First-principles data

At the HSE06 hybrid DFT level, a slab model of the (001) surface of ScZr2Fe (approximately 8 Å thick, indexed in the ordered unit cell, with Ru on the outermost Fe sites) shows a density of states N(E) averaged over approximately EF ± 0.2 eV of 0.891 states/eV per atom.
According to DFT (PBEsol), the Fe5Co3(100) surface (space group I4/mmm) (9.9 Å slab) has a surface energy of 2.79 J/m^2.
According to DFT (PBEsol), the (11-20) surface of HfTi3Bi2P2 (space group P3m1) (5.5 Å film) (remark: doubtful) has a density of states N(E) averaged over approximately EF ± 0.2 eV of 0.468 states/eV per atom.
According to DFT (PBEsol), a neutral Ge vacancy (site 2 of 7) in Ge7SiC4 (space group P3m1) (36-atom cell, from the pure elements) has an E_f of -2.07 eV.
According to r2SCAN meta-GGA, a neutral Li interstitial in Ge5Si2C (space group Cm) (32-atom cell) has a maximum host-atom displacement Δr_max of 0.208 angstrom.
According to WC, MoRu2Co (space group P-6m2) has a net magnetization of 0.39 μ_B/atom.
According to DFT-LDA, a neutral nitrogen-site vacancy (site 1 of 2) in Hf8C2N3 (space group C2/m) (26-atom host supercell) has a density of states N(E) averaged over approximately EF ± 0.4 eV of 0.517 states/eV per atom.
According to PET-OMAD-S (machine-learned potential), Nb2WSi6 (space group C222) has a bulk modulus B of 179 GPa.
According to HSE06+D3(BJ), strontium replacing hafnium in 1T-hafnium(IV) telluride (1 out of 9) has a substitutional energy of 0.85 eV.
According to MS-B86bl, Nb2PtRh5 (space group P4/mmm) (distant dopant pair) (remark: doubtful: it includes the strain energy of another functional's geometry) has a pair association energy (negative favors association) of 0.120 eV.
At the MS0 level, the Ca2MgAsSb(100) surface (space group Cmc21) (4.4 Å slab) shows an ionisation energy of 3.55 eV.
At the DFT-LDA level, a slab model of the (001) surface of MgZr (t_film ≈ 10 Å, surface ∥ parent {100}_cubic, outermost Mg → Ag) (remark: doubtful) shows a density of states N(E) averaged over approximately EF ± 0.2 eV of 0.440 states/eV per atom.
According to r2SCAN meta-GGA, the La5CoAu2(100) surface (space group Pbam) (13.5 Å slab) has a work function φ of 2.62 eV.
According to DFT (PBEsol), germanium replacing arsenic in Sc4AsS2 (space group P21/m) (1 out of 4) (remark: doubtful: it relaxed to a cell whose proportions differ from the given one's by over 8%) has a substitutional energy of 0.82 eV.
According to r2SCAN meta-GGA, a neutral iron-site vacancy (next to 4 Co and 4 Fe) in MnFe3Co (space group I4mm) (25-atom host supercell) (remark: doubtful: the cells may be in different spin or electronic states, so their differences needn't come from the stated change) has a density of states N(E) averaged over approximately EF ± 0.4 eV of 0.793 states/eV per atom, a spin polarization P close to the Fermi level of -0.39 %, a total spin magnetic moment of the cell of 53.91 μ_B and a maximum local spin moment of 2.742 μ_B.
At the DFT (PBEsol) level, a slab model of the (100) surface of Nb2Au (roughly 8 Å in thickness, outermost Nb sites occupied by Ta) shows a work function φ of 3.94 eV.
According to HSE12, the Sr2SbBr(101) surface (space group I41/amd) (5.8 Å slab) has a theoretical minimum direct energy gap of 2.115 eV.
According to MS0, hafnium replacing niobium (next to 2 C and 4 N) in TiNb3C2N2 (space group I4/mmm) (1 out of 12) (remark: doubtful: it includes the strain energy of another functional's geometry) has a substitutional energy of -1.51 eV.
According to MACE-MPA-0+D3(BJ) (machine-learned potential), neutral interstitial hydrogen in SrAsH (space group R3m) (relative to the pure elements, supercell of 36 atoms) has an E_f of 0.43 eV.
At the PBEsol+DMFT level, sulfur replacing oxygen (site 3 of 4) in K6CuSi2O8 (space group P-1) (12.5% S doping) shows a largest persistent d-electron local moment in the paramagnet of 0.736 μ_B and a largest instantaneous d-shell moment m_inst of 0.881 μ_B.
At the HSE06 hybrid DFT level, the (100) surface of ScCoC2 (space group P4/nmm) (15.0 Å film) (remark: doubtful: it includes the strain energy of another functional's geometry) shows a surface energy of 2.33 J/m^2.
According to HISS, antimony replacing phosphorus (next to 3 Mo and 3 W) in TaW2MoP4 (space group P3m1) (1 out of 16) has a density of states N(E) averaged over approximately EF ± 0.4 eV of 0.313 states/eV per atom.
According to r²SCAN+D3(BJ)-ATM, kotulskite (palladium monotelluride) (space group P63/mmc) has a density of states N(E) averaged over approximately EF ± 0.4 eV of 0.497 states/eV per atom.
At the DFT-LDA level, the InBiTe2(11-20) surface (space group R-3m) (4.5 Å slab) shows an electron affinity of 4.15 eV.
At the DFT (PBEsol) level, Mo2Co3Pt4 (space group C2/m) shows a net magnetization of 0.32 μ_B/atom.
At the SOGGA level, lead replacing aluminum (8-fold site) in HfNi4Al3 (space group R-3m) (1 out of 12) shows a substitutional energy of 2.44 eV.
According to WC, Au2SnSb2 (space group R-3m) has a density of states N(E) averaged over approximately EF ± 0.4 eV of 0.488 states/eV per atom.
According to r2SCAN meta-GGA, nitrogen replacing oxygen in Ba2ScBiO6 (space group R-3) (1 out of 18) has a total spin magnetic moment of the cell of 1 μ_B and a maximum local spin moment of 0.748 μ_B.
At the r2SCAN meta-GGA level, BaRhB (space group P4/nmm) shows a volume per atom of 25.1 Å³ per atom.
According to MS1, IrTe5 (space group C2/m) has a theoretical band gap of 0.00 eV.
At the optPBE-vdW level, the LaTa2Fe3(110) surface (space group P4/mmm) (6.4 Å slab) shows a net magnetization of 0.38 μ_B/atom.
According to HSE06 hybrid DFT, Sr4CaTe5 (space group I4/mmm) has a theoretical width of the largest electronic gap close to EF of 2.438 eV and a theoretical energy of the lowest unoccupied state relative to the highest occupied state of 2.438 eV.